Calculated properties

ωB97M-V/SMD//B3LYP-D4 run on reaction intermediate for Al–Sb bond cleavage by OH⁻ in the AlSb cluster model Al(OH)2(H2O)-SbH2 in aqueous solution, 3 further explicit waters, etchant at 1 mol/L, hydrolysis; at this point: with the bond broken and no new group other than water on the metal finished: intrinsic atomic orbital charge on the central Al = 1.54 e, intrinsic atomic orbital charge on the leaving Sb = -0.53 e